crystal; system; method; remark; result
Ru(0001) with no preadsorbed species; "band of the antisymmetric N-C stretch of CH3 bonded to N (mixed with the rock of CH3 bonded to N; one mode per cell) at the reacting site before the step NMe2* + H* → HNMe2 (earlier: HNMe2 dissociates at a bond to H), 1.0 nm² cell"; rev-vdW-DF2; not checked against measurements; infrared intensity (per cell, field normal to the surface) 0.1 km/mol
Si(111), with one OH on each top Si atom; band of the Si-O stretch of OH bonded to Si (4 modes per cell) at the reacting site after the step O-H* + SiMe3(NMe2) → O-SiMe3* + HNMe2, 1.2 nm² cell; GGA-PBEsol; "not checked against measurements; an idealized termination; the product may have lower forms; rough, from few k-points"; infrared intensity (per cell, summed over both in-plane directions) 37 km/mol